DFT results

With SevenNet-l3i5 (machine-learned potential), we obtain for Sr2MnCoO6 (P4/mmm) (remark: without LO-TO splitting) a highest phonon wavenumber at q = 0 (without LO–TO splitting) of 478 cm^-1.